Simulation summary

- amorphous In-Zn mixed oxide with a molar In-to-Zn ratio of 5:1, In atom (bonded to 5 O at 2.06 to 2.20 Å), defect-free, quenched sample 7: r²SCAN (remark: such values missed their lab check, which had only other elements; a learned potential made the glass; the sign means little, as η is near 1) C_Q(¹¹⁵In) -69 MHz, electric field gradient asymmetry parameter 0.97